DFT results

According to r2SCAN+rVV10, Be2MgTe3 [Cc, No. 9] (T/K = 600) has a wavenumber below which vibrational modes carry 50% of the heat current of 47 1/cm and a wavenumber below which vibrational modes carry 90% of the heat current of 106 1/cm. At the r2SCAN+SOC level, mobile holes (h⁺) in half-Heusler CuMgSb (remark: The undoped crystal's own electrons and holes change the coefficient by 10 μV/K or more up to 10²¹ per cm³ at 300 K, up to 10²¹ at 600 K and up to 10²¹ at 900 K, and the second set's often at heavier doping and lower temperature too. Those values hang on the overlap, and on giving electrons and holes the same relaxation time. r2SCAN can close a real gap. HSE06 gives these bands no gap) shows a thermoelectric power at 600 K and a carrier density of 1e+18 cm⁻³ of 0 μV/K, a thermoelectric power at 600 K and a carrier density of 1e+19 cm⁻³ of 0 μV/K, a thermoelectric power at 600 K and a carrier density of 1e+20 cm⁻³ of 2 μV/K and a thermoelectric power at 600 K and a carrier density of 1e+21 cm⁻³ of 23 μV/K. At the r²SCAN level, NbCrBa2S6 [C2/m, No. 12] (remark: without LO-TO splitting) shows a highest optical phonon frequency at Γ of 424 1/cm. At the r2SCAN+SOC level, mobile holes (h⁺) in GaInZnO4 [R3m, No. 160] shows a thermoelectric power at 600 K and a carrier density of 1e+18 cm⁻³ of 738 μV/K, a thermoelectric power at 600 K and a carrier density of 1e+19 cm⁻³ of 540 μV/K, a thermoelectric power at 600 K and a carrier density of 1e+20 cm⁻³ of 342 μV/K and a thermoelectric power at 600 K and a carrier density of 1e+21 cm⁻³ of 152 μV/K.